Computed values

r2SCAN+rVV10 predicts that monoclinic Y6BiAs2Te3 (No. 12) has an energy of formation of -1.63 eV per atom.
DFT (r2SCAN) gives monoclinic ScHfPd4 (No. 12) a mean interband ε2 from 800 to 2500 nm of 28.
DFT (r2SCAN) predicts that orthorhombic V3WFe2 (No. 65) has a field gradient Vzz (W) of 5.74 ×10²¹ V/m² and a field gradient's asymmetry (W) of 0.18.
DFT (r2SCAN) gives orthorhombic La3Au4Zn2 (No. 38) an electrons per atom (filled shells, Zn 3d) of 10 and a band centre from the Fermi level (filled shells, Zn 3d) of -7.31 eV.